DFT results

Formula; Space group; Case; Functional; Remark; Result
TiTaAl6; P4/mmm; neutral Al vacancy (next to 8 Al and 4 Ta), 32-atom cell; r2SCAN; -; "mean radial displacement of the defect's first coordination shell (positive outward) -0.029 Å; maximum change in position of a host atom 0.060 Å"
Nb2WMoS8; Pmm2; Fe at the Mo position (Fe_{Mo}), 1 in 4; PBE+D3(BJ); doubtful; "lattice parameter a 3.223 Å; b-axis length 11.93 Å; lattice constant c 5.582 Å; ⟨d⟩ from the doped site to its 6 NNs 2.307 Å; ΔV_atom/V_atom -0.857 %"
CdHgZnS3; Cm; (010) surface, 4.1 Å film; HSE06@PBE; -; ionisation energy 6.61 eV
Ga4As3N; P-43m; -; PET-OMAD-S (machine-learned potential); -; bulk modulus B 82 GPa